DFT results

| compound | space group | method | result |
|---|---|---|---|
| CaFe2C2 | Fddd | r²SCAN | formation enthalpy 0.0 eV per atom |
| Cs4InCl5 | I4 | HSE06 | theoretical minimum direct energy gap 4.43 eV; theoretical SOC-corrected band gap 4.35 eV |
| Cu2GaAlSe4 | I-42m | r²SCAN | absolute value of eQV_zz/h at the gallium nucleus 4.78 MHz; highest NQR transition frequency for Ga 2.39 MHz; zz component of the Al electric-field-gradient tensor in its principal axis system 0.32 ×10²¹ V/m²; (V_xx − V_yy)/V_zz at the Al site 0.00; absolute value of eQV_zz/h at the aluminum nucleus 1.15 MHz; highest NQR transition frequency for Al 0.345 MHz |
| Sr2NiAgSn4 | Amm2 | r²SCAN | mean Bader basin volume V_Bader of Sr 20.5 Å3; mean Bader basin volume V_Bader of Ni 18.2 Å3; mean Bader basin volume V_Bader of Ag 25.1 Å3; mean Bader basin volume V_Bader of Sn 31.1 Å3 |